DFT results

According to TASK, tetragonal CdB2O4 [No. 87] has a hole effective mass mh* harmonically averaged over directions of 1.981 m_0. At the DFT-r2SCAN level, monoclinic HfZrSi4C6 [No. 8] shows a hole effective mass mh* harmonically averaged over directions of 0.861 m_0. At the DFT-r2SCAN level, orthorhombic CdH2 [No. 60] shows a hole effective mass mh* harmonically averaged over directions of 0.447 m_0, an isotropic shear modulus μ (Hill approximation) of 18.89 GPa, a modulus of elasticity (Hill average) of 50.99 GPa, a Poisson's ratio from the Hill-averaged bulk and shear moduli of 0.350, a longitudinal sound velocity vl (polycrystalline) of 3.863 km/s and a transverse wave speed cT in a polycrystalline solid of 1.857 km/s. According to GLLB-SC, triclinic C6H4ClNO2 [No. 1] (P = 2 GPa) has a hole effective mass mh* harmonically averaged over directions of 3.684 m_0. According to HSE06+D3, rhombohedral CB4Cl6O [No. 160] (P = 1 GPa) (remark: doubtful) has a hole effective mass mh* harmonically averaged over directions of 3.714 m_0. According to DFT-r2SCAN, tetragonal NaCu2VSe4 [No. 111] (remark: doubtful) has a hole effective mass mh* harmonically averaged over directions of 0.694 m_0. According to DFT (LDA), trigonal Cu2GaAlO4 [No. 164] (remark: doubtful) has a hole effective mass mh* harmonically averaged over directions of 1.236 m_0. At the DFT (LDA) level, orthorhombic CaSnO2 [No. 59] shows a hole effective mass mh* harmonically averaged over directions of 0.785 m_0. According to vdW-DF-cx, rhombohedral Pb2CaB6O12 [No. 148] has a hole effective mass mh* harmonically averaged over directions of 1.742 m_0. At the DFT-r2SCAN level, rhombohedral BaSnO3 [No. 148] (P = 10 GPa) (remark: doubtful) shows a hole effective mass mh* harmonically averaged over directions of 1.947 m_0. At the rVV10 level, triclinic C8H20Cu2I2N4S4 [No. 2] (P = 0.5 GPa) (remark: doubtful) shows a hole effective mass mh* harmonically averaged over directions of 3.921 m_0. At the MS0 level, PbCdSnS3 [P3m1] shows a hole effective mass mh* harmonically averaged over directions of 0.478 m_0.